First-principles data

- MnP-type ruthenium monophosphide: DFT-r2SCAN magnetic moment per atom 0.00 μB/atom
- Ti4AlGeC2 (space group P-6m2): DFT-r2SCAN real relative permittivity (n² − k²) at 633 nm 2.7, imaginary part of the dielectric function at 633 nm 17
- Li3Pb2PaS6 (space group C2/m): DFT-r2SCAN electron effective mass m* 42.00 mₑ
- Hf4GaPN2 (space group P-6m2): DFT-r2SCAN number of 3p electrons per phosphorus atom in filled states 3.7, DOS-weighted average of E − E_F over occupied P 3p states -3.93 eV, number of 2p electrons per nitrogen atom in filled states 4.0, DOS-weighted average of E − E_F over occupied N 2p states -5.87 eV
- tetragonal Ti₄GaSi₇ (space group I4̄m2, no. 119): DFT-r2SCAN D(E_F) 0.26 per eV per atom
- orthorhombic Y₃Pt₃In₂Sn (space group Amm2, no. 38): DFT-r2SCAN number of 4d electrons per yttrium atom in filled states 2.0, DOS-weighted average of E − E_F over occupied Y 4d states -2.59 eV, number of 5d electrons per platinum atom in filled states 9.0, DOS-weighted average of E − E_F over occupied Pt 5d states -3.45 eV, number of 5s electrons per indium atom in filled states 1.1, DOS-weighted average of E − E_F over occupied In 5s states -6.00 eV
- cubic TiW₂Mn (space group F4̄3m, no. 216): DFT-r2SCAN Ti 3d partial density of states at the Fermi level per eV per Ti atom 0.50, W 5d partial density of states at the Fermi level per eV per W atom 0.34, Mn 3d partial density of states at the Fermi level per eV per Mn atom 0.64
- Sn2SiS4 (space group Cm): r2SCAN+rVV10 ΔE(VB1–VB2) 1.02 eV
- monoclinic FrInBi₂ (space group C2/c, no. 15): r2SCAN+rVV10 number of 5s electrons per indium atom in filled states 1.2, DOS-weighted average of E − E_F over occupied In 5s states -5.44 eV, number of 5p electrons per indium atom in filled states 1.9, number of 6s electrons per bismuth atom in filled states 1.8, DOS-weighted average of E − E_F over occupied Bi 6s states -10.80 eV, number of 6p electrons per bismuth atom in filled states 3.5
- tetragonal Sr₂Pd₄InGa₃ (space group P4̄m2, no. 115): DFT-r2SCAN optical absorption per unit volume of a small spherical particle in water between 400 and 700 nm 35 μm²/μm³, optical absorption per unit volume of a small spherical particle in water between 700 and 1350 nm 3.6 μm²/μm³
- hexagonal TbCo₆Ge₆ (space group P6/mmm, no. 191): DFT-r2SCAN NN Ge–Ge separation 2.40 angstrom, d_NN(Co–Ge) 2.43 angstrom, d_NN(Tb–Ge) 2.69 angstrom
- orthorhombic AgGa₄Se₇ (space group Pmn2₁, no. 31): DFT-HSE06 calculated energy band gap 0.53 eV
- orthorhombic Y₂RuB₆ (space group Pbam, no. 55): DFT-r2SCAN mean Bader charge on yttrium atoms 1.75 e, mean Bader charge on ruthenium atoms -0.04 e, mean Bader charge on boron atoms -0.58 e
- Mg5Ni6Ge (space group Immm): DFT-r2SCAN reflectance at 450 nm 44 %, reflectance at 550 nm 47 %, reflectance at 633 nm 55 %, reflectance at 650 nm 56 %
- rhombohedral Li₆Ir₂Ga (space group R3̄m, no. 166), 193Ir Mössbauer spectrum: DFT-r2SCAN isomeric shift of iridium referred to Ir metal 1.26 mm/s
- Tb3CoGaS7 (space group P63): DFT-r2SCAN E(VB) − E(VB−1) in the spin channel of the valence-band maximum 0.01 eV